scalar-relativistic PBE0 gives an isolated neutral Li–Hf atom pair (lowest electronic state found, relative to the separated-atom limit) (remark: not checked against measurements; lacks spin-orbit coupling, which matters here) an interatomic potential at 2.2 Å of -0.021 eV and an interatomic potential at 2.4 Å of -0.338 eV.
PBE0-D3(BJ)/SMD//B3LYP-D4 predicts that hydrolytic cleavage of the gallium–phosphorus bond of the GaP model compound GaCl₂(H₂O)-PH₂ by H₃O⁺ in aqueous acid (3 additional explicit water molecules, 1 M etchant, hydrolysis) (remark: this method missed its lab check; the change with temperature is unreliable; the metal has fewer neighbors than in many solids, so may react far more easily than its film; the metal may hold too few waters; ωB97M-V's barriers on metals are below measured ones) has a log10 k (Eyring, per bond, k in s⁻¹, 80 °C, 1 M etchant) of 4.6 and a log10 k (Eyring, per bond, k in s⁻¹, 160 °C, 1 M etchant) of 4.2.
CCSD(T)//ωB97X-D3(BJ) predicts that gaseous AlMe(nBu) (name: butyl(methyl)aluminium) has an ionization energy (adiabatic) of 5.66 eV.
DFT-r2SCAN gives the B(Si)–S(O) complex in α-quartz silica (charge 0, C1 symmetry, local vibrational mode: the 3rd highest of 4, in a phonon gap) (remark: its lab check passed, but had no case like this) a harmonic vibrational frequency of 940 cm⁻¹ and a harmonic LVM frequency for ¹⁰B instead of ¹¹B at the defect B site of 947 cm⁻¹.
r2SCAN-D4/SMD//B3LYP-D4 with 12 explicit outer waters predicts that the aqueous equilibrium [Mn(H2O)6]²⁺ + C2H7NO ⇌ [Mn(C2H7NO)(H2O)4]²⁺ + 2 H2O (ligand, in any protonation state: ethanolamine) (remark: the same calculation in ωB97M-V/SMD missed its lab check; the method's mean absolute error on like measurements is 1.9 log units; a structure keeps a stray imaginary mode) has a log K for binding at 25 °C of 2.8.
rev-vdW-DF2 predicts that the elementary step SiICH₂CHCH₂* → SiCH₂CHCH₂* + I* on the Si-terminated (011) surface of PtSi (axes b < a < c) has a Si-I bond length in the transition state (breaking bond) of 3.04 Å, a modulus of the imaginary harmonic frequency of the transition structure on a rigid slab of 53 cm⁻¹, a net atomic Bader charges summed over the adsorbate in the transition state of -0.88 e and an E_ZPE(TS) − E_ZPE(IS) of -0.03 eV.
ωB97M-V//ωB97X-D3(BJ) gives dissociative ionization of gas-phase MoCl₃Br₂ by electron impact to give MoCl₃Br⁺ + Br + 2e⁻ (remark: not checked against measurements) a 0 K thermochemical threshold energy of 9.86 eV.
r2SCAN on HSE06 geometries predicts that the Au(Si)–Hᵢ complex in silicon (Si) (charge -1, spin 1/2, about C1 symmetry, nucleus: Si with 3 Si at 2.31 to 2.36 Å, 1 Au at 2.43 Å and 1 H at 2.55 Å, 3.91 Å from the atom with the most spin) has a N↑ − N↓ in the atom's Voronoi cell of 0.152 electrons.
RPBE//rev-vdW-DF2 predicts that the reaction Ir(cod)* → Ir* + cod* on Ir(111) (cod: 1,5-cyclooctadiene) (remark: this method puts whole depositions too far uphill) has a reaction energy relative to isolated adsorbed species, without coadsorbate interactions of 2.20 eV.
ωB97M-V//ωB97X-D3(BJ) gives the gas-phase dissociation Zr(NEtMe)2⁻ → Zr(NEtMe)⁻ + NEtMe (remark: not checked against measurements) a ΔE_diss(0 K) of 3.70 eV.
DFT-PBEsol gives Sb₃ZnZr₅ [#193] (r2SCAN-relaxed structure) a product of bulk resistivity and electron mean free path for current along a, with constant mean free path of 28.8 ×10⁻¹⁶ Ω m², a ρ₀λ product along c (constant mean free path approximation) of 22.4 ×10⁻¹⁶ Ω m² and a resistivity-mean free path product ρλ in the constant-λ approximation (from the orientationally averaged conductivity) of 26.3 ×10⁻¹⁶ Ω m².
HSE06+rVV10 on r2SCAN+rVV10 geometries predicts that one Li atom on free-standing graphene with a divacancy (remark: not checked against measurements) has a trans-sheet penetration energy barrier measured from the as-landed position of 1.41 eV.
r2SCAN with a full core hole predicts that an O atom (of a hydroxyl; neighbours In at 2.13 Å (which has 6 O), In at 2.13 Å (5 O); H at 0.982 Å; 0.98 Å from the defect) at interstitial H (charge +1; as a hydroxyl; nearest metals Ga at 2.4 Å, In at 2.7 Å, In at 2.8 Å, Ga at 3.1 Å and Ga at 3.3 Å) in amorphous In-Ga-O with In:Ga = 1:1 (remark: such values missed their lab check; a learned potential made the glass) has an O K-edge XANES onset shift (same atom, with defect minus without) of 1.80 eV and an O K-edge NEXAFS centroid shift referenced to the same atom without the defect of 0.76 eV.
PBEsol + Landauer transport predicts that F at the asymmetric 31° grain boundary (-5 -3 4)/(-3 2 1) in θ-CuAl2 (lowest arrangement found, 3.63 solute atoms per nm²) (remark: the same calculation in r2SCAN missed its lab check on pure metals' clean boundaries; the solute changed the boundary's structure; may depend on the cell's size; may not be converged) has a ΔγGB (specific resistance change from the clean GB) of 0.314 fΩ m², a specific resistance of 1.25 fΩ m², a mean electron reflection probability for incidence from the (5̄ 3̄ 4) grain of 55.7 %, a mean electron reflection probability for incidence from the (3̄ 2 1) grain of 54.2 % and a Landauer–Büttiker conductance per unit area of 0.4411 ×10¹⁵ S/m².
DFT-r2SCAN predicts that a Zn atom (bonded to 5 O; 2.75 Å from the defect) at an O vacancy holding one H (charge +1; as H on metal; the missing O was bonded to 3 In and 1 Zn; nearest metals Zn at 1.9 Å, In at 2.2 Å, In at 2.6 Å, In at 2.7 Å and Zn at 2.7 Å) in amorphous In-Zn-O with In:Zn = 1:1 (remark: such values missed their lab check; a learned potential made the glass) has a ⁶⁷Zn quadrupolar coupling constant C_Q of -16.2 MHz and an asymmetry ηQ of the quadrupole coupling tensor of 0.76.
r2SCAN+rVV10 on rescaled r2SCAN geometries gives the V_Al–Cl complex in purple plague (AuAl₂) [#225] (remark: not checked against measurements) a log10 of the vacancy-to-host-atom ratio at which half of the chlorine is trapped at 100 °C of -31.3, a log10 of the vacancy-to-host-atom ratio at which half of the chlorine is trapped at 400 °C of -17.1 and a log10 of the vacancy-to-host-atom ratio at which half of the chlorine is trapped at 800 °C of -10.6.
r2SCAN+rVV10 predicts that Lu-substituted Al₀.₈₃Sc₀.₁₇N in the zinc blende structure, with a Lu cation site fraction of 12.5% (fully relaxed Al₃₄Sc₈Lu₆N₄₈ supercell, one special quasi-random structure) has an average volume per cation of 23.38 Å^3.
ωB97M-V//r2SCAN+rVV10 gives HBr on a chlorinated rutile TiO₂(110) slab with 2.6 terminal and 2.6 bridging Cl per square nanometre (adsorbed as the whole molecule, 0.87 per square nanometre) (remark: not checked against measurements; depends on the slab's thickness; at best metastable, as a reacted form is lower in r2SCAN+rVV10) an adsorption energy (negative if bound) of -0.56 eV.
DFT-PBEsol predicts that the [11̄0]-oriented step edge on the (110) face of tungsten disilicide (WSi₂) (C11b structure, unreconstructed, one layer high, from the vicinal (3 3 -2) surface with terraces 11.7 Å wide, third lowest-energy edge termination in PBEsol at midway chemical potentials, whose least coordinated atom is W with 5 neighbours, with 1 fewer Si atom per period than the crystal and its terraces would have) (remark: such dipoles came out smaller than the few measured ones) has a step dipole per period along the edge (positive values lower the work function) of 0.382 D.
ωB97M-V//ωB97X-D3(BJ) gives the gas-phase dissociation SbH2I⁺ → SbHI⁺ + H (remark: not checked against measurements) a ΔE_diss(0 K) of 1.71 eV.
ωB97M-V//ωB97X-D3(BJ) predicts that H⁻ production by DEA to gas-phase CF₃OCHF₂ with CF₃OCF₂ as the neutral fragment (parent molecule: difluoromethyl trifluoromethyl ether) (remark: not checked against measurements) has a 0 K thermochemical threshold energy of 3.69 eV.
rev-vdW-DF2 predicts that solid Cu(C14H28N3OS)2 (C14H28N3OS has SMILES CC(C)N(C(=O)N=C([S-])N(C(C)C)C(C)C)C(C)C) (molecular crystal in the P1̄ structure, primitive cell of 1 formula unit) has a ρ of 1.245 g/cm3 and a lowest zone-centre optical phonon wavenumber of 30 cm⁻¹.
DFT-r2SCAN predicts that a Zn atom (bonded to 4 O; 2.86 Å from the defect) at an O vacancy (charge 0; the missing O was bonded to 2 Ga and 1 Zn; nearest metals Ga at 1.7 Å, Ga at 1.8 Å, Zn at 1.9 Å, Zn at 2.9 Å and Zn at 3.6 Å) in a-InGaZnO₄ at a low density of 5.24 g/cm³ (remark: not checked against measurements; a learned potential made the glass; with the core hole its sign may differ) has an initial-state Zn 1s binding energy relative to the average for zinc in the defect-free film of 0.16 eV and an initial-state Zn 1s core-level binding energy shift relative to the same atom in the defect-free structure of -0.01 eV.
DFT-r2SCAN gives Sb on Si's site in beta-Si3N4 [P63/m] (net spin 1 μB at charge 0 and 0 μB at charge -1, in a metastable form at charge -1) (remark: one charge is never the lowest (negative U); such barriers missed their lab check, and real ones can be far lower) a classical activation energy for electron capture at charge 0, from the CC diagram of 0.29 eV, an electron capture barrier from Marcus theory (initial charge state 0) of 0.18 eV, an Eb,p (classical, CC diagram, q = -1 before capture) of 1.25 eV and a hole capture barrier from Marcus theory (initial charge state -1) of 0.81 eV.
DFT-r2SCAN gives an O atom (bonded to 3 In and 1 Ga; 3.45 Å from the defect) at interstitial H (charge -1; as H on metal; nearest metals In at 1.8 Å, Zn at 2.0 Å, In at 2.8 Å, In at 2.9 Å and Ga at 2.9 Å) in amorphous 2:1:1 indium-gallium-zinc oxide (remark: not checked against measurements; a learned potential made the glass; usually not the lowest form at this charge; without the cell's charged background, about 0.2 eV higher per unit of positive charge; with the core hole its sign may differ) an initial-state O 1s binding energy relative to the average for oxygen in the defect-free film of 0.12 eV and an initial-state O 1s core-level binding energy shift relative to the same atom in the defect-free structure of -0.02 eV.
HSE06 on r2SCAN+rVV10 geometries gives monoclinic HfO₂, space group P21/c, doped with barium (3.12% of cation sites) and containing 1.56% compensating oxygen vacancies (epitaxially strained to the (001) plane of the polar phase at -2% biaxial strain, in its own lowest-energy orientation, single Hf₃₁BaO₆₃ SQS) (remark: not checked against measurements) a calculated band gap Eg (counting any defect levels) of 5.72 eV.
optB88-vdW//rev-vdW-DF2 gives the reaction HBr* → Br* + H* on Mo(110) precovered with 3.6 Br per nm² (1.12 nm² cell) (remark: the same calculation in rev-vdW-DF2 missed its lab check on clean surfaces' barriers; the saddle is mainly another motion than the bond's breaking; the clean surface's value is doubtful) a ΔΔE_TS (covered − clean, each vs. gas phase) of -0.06 eV.
G₀W₀@r2SCAN + r2SCAN relaxation energies gives interstitial Cl in cubic Sc2O3 [Ia-3] (remark: a lower state may be missing; the host's gap may be too narrow; not converged with the cell's size; not checked against measurements) a (+/-) charge transition level above the VBM of 1.94 eV.
r2SCAN-D4//ωB97X-D3(BJ) predicts that the gas-phase dipolar dissociation e⁻ + Mo(CO)₅(PH₃) → Mo(CO)₄(PH₃)⁻ + CO⁺ + e⁻ (remark: not checked against measurements) has a 0 K thermochemical threshold energy of 13.89 eV.
r2SCAN+rVV10//rev-vdW-DF2 gives the reaction HCl* → Cl* + H* on Si-terminated NbSi2(10-12) (remark: not checked against measurements) a reaction energy relative to isolated adsorbed species, without coadsorbate interactions of -1.86 eV.
rev-vdW-DF2 on r2SCAN+rVV10 geometries predicts that isolated Pd atom on substrate-free 1T-PtS₂ single layer with a cross-layer S vacancy pair on nearest-neighbour top and bottom sites (remark: not checked against measurements; the empty opening is metastable) has a trans-sheet penetration energy barrier measured from the as-landed position of 2.17 eV.
r2SCAN+rVV10 gives a (110) slab in vacuum with 10 cation layers cleaved from bulk rock-salt MgO (space group Fm-3m) ((2×2) surface cell of 50 Å², 5 HF adsorbed per side) (remark: not checked against measurements) a cation layer 1 effective coordination number (layers numbered from the surface, mean of top and bottom) of 5.3, a cation layer 2 effective coordination number (layers numbered from the surface, mean of top and bottom) of 5.9, a cation layer 3 effective coordination number (layers numbered from the surface, mean of top and bottom) of 6.0, a cation layer 4 effective coordination number (layers numbered from the surface, mean of top and bottom) of 6.0 and a cation layer 5 effective coordination number (layers numbered from the surface, mean of top and bottom) of 6.0.